According to r2SCAN, the Pd$_{Cu}$ defect in CaCu$_2$O$_3$ in Pmmn, #59 (1 out of 16) has a substitution energy E$_{sub}$ of 0.53 eV.

At the r2SCAN+SOC level, a (100) slab of Sc$_5$SeS$_5$ in C2/m, #12 (10.9 Å thick film) shows a calculated electronic band gap of 0.00 eV.

According to r2SCAN, a (101) slab of Mg$_4$Sc$_5$Ni in P4/mmm, #123 (12.6 Å thick film) (remark: doubtful) has a spin polarization near E$_F$ of 20.64 %.

At the r2SCAN+D3(BJ) level, the Al$_{Sc}$ defect in monoclinic wolframite scandium orthoniobate (1 out of 4) shows a substitution energy E$_{sub}$ of 2.12 eV.

At the SevenNet-0 (machine-learned potential) level, Hf$_3$Ga$_3$Al$_4$Tl$_2$ in F222, #22 shows an atomic volume of 18.8 Å³ per atom.

At the r2SCAN level, the Hf$_{Ta}$ defect in Ta$_2$AlC MAX phase in P6$_3$/mmc, #194 (1 out of 16) shows a lattice parameter a of 3.084 Å, a c-axis length of 13.96 Å, a mean dopant-site bond length (CN = 3) of 2.228 Å and a relative change in volume per atom of 0.767 %.

According to PET-OMAD-S+D3(BJ) (machine-learned potential), an atomically thin sheet of Pd$_2$Se$_3$ in Cmcm, #63 (2-layer slab) has a cleavage energy of 0.74 J/m².

According to r2SCAN, CSi7 in C2/m has an atomic volume of 18.6 Å³ per atom.

According to PBEsol, the Pd$_{Ir}$ defect in CuAu-type NbIr (1 out of 16) has a mean density of states in a window of roughly ±0.4 eV centred on E$_F$ of 0.787 states/eV per atom.

According to PBEsol, the neutral V$_{Co}$ defect in Fe$_3$Co$_2$Ni$_7$ in Amm2, #38 (24-atom supercell, elemental reference states) has a defect formation enthalpy ΔH$_f$ of 1.88 eV.

According to r2SCAN, the (110) surface of YSc4 in I4/m (10.4 Å film) has a calculated electronic band gap of 0.00 eV.

According to HSE06, a (010) slab of NiAuSn$_4$ in P2$_1$/c, #14 (12.7 Å thick film) has a calculated electronic band gap of 0.00 eV.

According to LDA, the neutral V$_{In}$ defect in ZrAg$_2$In in Fm$\bar{3}$m, #225 (cell size N$_{atoms}$ = 32) has a mean density of states in a window of roughly ±0.4 eV centred on E$_F$ of 0.399 states/eV per atom.

According to PBEsol, Al4NP3 in R3m has a calculated direct gap E$_g$,dir of 0.366 eV.

At the r2SCAN level, Al substituting for Ti in TiSnS4 in I-4 (1 in 5) shows a lattice parameter a of 5.595 Å, a c-axis length of 10.16 Å, a mean dopant-site bond length (CN = 4) of 2.252 Å and a relative change in volume per atom of -1.343 %.

At the r2SCAN level, the Ru$_{In}$ defect (site 1 of 4) in In$_8$P$_7$As in Pmmm, #47 (1 out of 16) shows a lattice parameter a of 3.870 Å, a lattice parameter b of 7.830 Å, a c-axis length of 11.03 Å, a mean dopant-site bond length (CN = 6) of 2.438 Å and a relative change in volume per atom of -0.547 %.